Computed values

According to r2SCAN meta-GGA, Ac₂Ca₃Ge₄ in P2₁/c has a formation energy of -0.87 eV/atom.
According to r2SCAN meta-GGA, InLa₂O in Cmcm has a calculated band gap of 0.00 eV.
According to r2SCAN meta-GGA, Sr₂F₅ (112̄0) in R3m has a surface energy of 0.56 J/m2.
According to r2SCAN+rVV10, the (001) surface of Sn2Te3 in Pnma (remark: perhaps lowered by a distortion) has a surface energy of 0.40 J/m2.
According to r2SCAN meta-GGA, SnIrLa in P6̄2m has a density of 10.80 g/cm³, an energy above competing phases of -57 meV/atom, a cohesive energy of 5.66 eV/atom and a states at Fermi level of 0.70 per eV per atom.
According to r2SCANh, Mo₃K₂O₁₀ in C2/c has a static dielectric constant of 8.4. In the lab, it shows a static permittivity of 5.6 (ceramic, microwave frequency, sintered at 520 °C).
According to r2SCAN meta-GGA, scheelite SrWO4 in I41/a has a lattice thermal conductivity in its best direction at 300 K by the Boltzmann equation in r2SCAN of 3.17 W/(m K).
At the HSE06 hybrid DFT level, TiLi₄O₄ in Cmcm (remark: without LO-TO splitting) shows a highest zone-center phonon frequency of 783 cm-1.